Formula & System & Functional & Remark & Stacking energy with respect to AbC AcB [meV per unit cell] & van der Waals gap (distance between facing atomic planes) [Å] \\
\hline
ZrSSe (S-Zr-Se from the bottom) on HfSe$_2$ bilayer with the HfSe$_2$ layer on AbC and the ZrSSe layer on CbA sites & sites lettered from the bottom, anions in capitals, strained to a common lattice & rev-vdW-DF2 & not checked against measurements; sensitive to the choice of valence shells & 60.59 & 3.530 \\